r²SCAN predicts that rhombohedral FePt2Al4 (R-3m, #166) has a bulk resistivity times mean free path along the axis where the product is largest of 39.3 ×10⁻¹⁶ Ω m².

r²SCAN+rVV10 gives monoclinic Y6Te5Se (C2/m, #12) a bulk resistivity times mean free path along the axis where the product is largest of 69.6 ×10⁻¹⁶ Ω m².

r²SCAN gives rhombohedral YSc2MgCu4 (R-3m, #166) a bulk resistivity times mean free path along the axis where the product is largest of 16.2 ×10⁻¹⁶ Ω m².

r²SCAN predicts that hexagonal BaPt2In9 (P6/mmm, #191) has a bulk resistivity times mean free path along the axis where the product is largest of 25.9 ×10⁻¹⁶ Ω m².

r²SCAN gives orthorhombic FeAl3 (Cmcm, #63) a bulk resistivity times mean free path along the axis where the product is largest of 73.0 ×10⁻¹⁶ Ω m².

r²SCAN gives monoclinic Ca2Pd9As3 (C2/c, #15) a bulk resistivity times mean free path along the axis where the product is largest of 31.7 ×10⁻¹⁶ Ω m².

r²SCAN gives trigonal MgZn2Sb2 (P-3m1, #164) a bulk resistivity times mean free path along the axis where the product is largest of 90.4 ×10⁻¹⁶ Ω m².

r²SCAN predicts that tetragonal TiPt7 (I4/mmm, #139) has a bulk resistivity times mean free path along the axis where the product is largest of 21.4 ×10⁻¹⁶ Ω m².

r²SCAN gives orthorhombic Mg2Pd5Au (Pbam, #55) a bulk resistivity times mean free path along the axis where the product is largest of 11.4 ×10⁻¹⁶ Ω m².

r²SCAN gives rhombohedral ThNi2Zn (R-3m, #166) a bulk resistivity times mean free path along the axis where the product is largest of 20.9 ×10⁻¹⁶ Ω m².

r²SCAN predicts that Ba2Zn2In (C2/m) has a bulk resistivity times mean free path along the axis where the product is largest of 34.7 ×10⁻¹⁶ Ω m².

r²SCAN gives Cu3Sb2 (Ibam) a bulk resistivity times mean free path along the axis where the product is largest of 12.7 ×10⁻¹⁶ Ω m².

r²SCAN gives Ni2Zn (P-3m1) a bulk resistivity times mean free path along the axis where the product is largest of 17.4 ×10⁻¹⁶ Ω m² and a charge-current spin polarization Pj of 40 %.

r²SCAN+rVV10 gives monoclinic Fr3P2 (C2/c, #15) a bulk resistivity times mean free path along the axis where the product is largest of 145 ×10⁻¹⁶ Ω m² and a charge-current spin polarization Pj of -100 %.

r²SCAN predicts that monoclinic Ta2RhPt6 (C2/m, #12) has a bulk resistivity times mean free path along the axis where the product is largest of 22.2 ×10⁻¹⁶ Ω m².

r²SCAN gives tetragonal MgNi4Si2 (I4/mcm, #140) a bulk resistivity times mean free path along the axis where the product is largest of 15.1 ×10⁻¹⁶ Ω m².

r²SCAN predicts that orthorhombic Sc5Pd2 (Cccm, #66) has a bulk resistivity times mean free path along the axis where the product is largest of 36.2 ×10⁻¹⁶ Ω m².

r²SCAN gives trigonal Cs3RbCd2F9 (P-3m1, #164) a bulk resistivity times mean free path along the axis where the product is largest of 126 ×10⁻¹⁶ Ω m² and a charge-current spin polarization Pj of -100 %.

r²SCAN gives monoclinic Sc3MnSi3 (C2/m, #12) a bulk resistivity times mean free path along the axis where the product is largest of 56.6 ×10⁻¹⁶ Ω m².

r²SCAN gives orthorhombic Sr2Au3P (Fmmm, #69) a bulk resistivity times mean free path along the axis where the product is largest of 107 ×10⁻¹⁶ Ω m².

r²SCAN gives monoclinic Mg8PtSi2 (C2/m, #12) a bulk resistivity times mean free path along the axis where the product is largest of 36.2 ×10⁻¹⁶ Ω m².

r²SCAN predicts that MnRhPtGa (I-4m2) has a bulk resistivity times mean free path along the axis where the product is largest of 35.9 ×10⁻¹⁶ Ω m².

r²SCAN gives MgHf4GaC2 (P-6m2) a bulk resistivity times mean free path along the axis where the product is largest of 77.3 ×10⁻¹⁶ Ω m².

r²SCAN predicts that tetragonal Ag9ZnIn2 (P4/mmm, #123) has a bulk resistivity times mean free path along the axis where the product is largest of 12.9 ×10⁻¹⁶ Ω m².

r²SCAN gives tetragonal ScRu4Sn6 (I-42m, #121) a bulk resistivity times mean free path along the axis where the product is largest of 40.9 ×10⁻¹⁶ Ω m².

r²SCAN predicts that monoclinic FeCo8Ir2 (C2/m, #12) has a bulk resistivity times mean free path along the axis where the product is largest of 12.0 ×10⁻¹⁶ Ω m² and a charge-current spin polarization Pj of 21 %.

r²SCAN gives orthorhombic Mg5Ir3 (Cmmm, #65) a bulk resistivity times mean free path along the axis where the product is largest of 33.5 ×10⁻¹⁶ Ω m².

r²SCAN+rVV10 predicts that monoclinic CrNbS5 (P21/m, #11) has a bulk resistivity times mean free path along the axis where the product is largest of 349 ×10⁻¹⁶ Ω m² and a charge-current spin polarization Pj of 4 %.

r²SCAN+rVV10 predicts that rhombohedral Ca2CeN2 (R-3m, #166) has a bulk resistivity times mean free path along the axis where the product is largest of 166 ×10⁻¹⁶ Ω m² and a charge-current spin polarization Pj of -7 %.

r²SCAN gives Ti2NbSi (P4/mmm) a bulk resistivity times mean free path along the axis where the product is largest of 12.2 ×10⁻¹⁶ Ω m².

r²SCAN predicts that orthorhombic La3Pt4Ge4 (Immm, #71) has a bulk resistivity times mean free path along the axis where the product is largest of 25.9 ×10⁻¹⁶ Ω m².

r²SCAN gives tetragonal Nb2Ni2In (P42/mnm, #136) a bulk resistivity times mean free path along the axis where the product is largest of 38.5 ×10⁻¹⁶ Ω m².